Calculations on S incorporated on the F sublattice in SrMnF$_6$ (R$\bar{3}$m, No. 166) (substitution level 1/24) with SOGGA (remark: doubtful: it includes the strain energy of another functional's geometry) yield a substitution energy of 5.26 eV.
With MVS, we obtain for a 2D form of HfVS$_2$Se$_2$ (C2/m, No. 12) (thickness 1 layer) a calculated band gap of 0.00 eV.
With r2SCAN+SOC, we obtain for Nb$_3$Mo$_2$Ru (Cmmm, No. 65) a density of states within about 0.4 eV of the Fermi level of 0.539 states/eV per atom.
Calculations on the (311) surface of PtIn2 (Fm-3m) (3.8 Å film) with r2SCAN yield a calculated band gap of 0.00 eV.